formula & symmetry & method & result \\
\hline
Sr$_4$SSe$_3$ & Pmmm & PET-MAD-S 1.6+D3(BJ) (machine-learned potential) & VRH shear modulus G 32.64 GPa; Young's modulus (Voigt–Reuss–Hill average) 79.77 GPa; Hill-averaged Poisson ratio 0.222; longitudinal wave speed c$_L$ in a polycrystal 4.576 km/s; polycrystalline shear wave velocity 2.736 km/s; elastic Debye temperature θ$_D$ 291.8 K \\
SrSnSe2 & Cm & r2SCAN & formation enthalpy -1.40 eV atom⁻¹ \\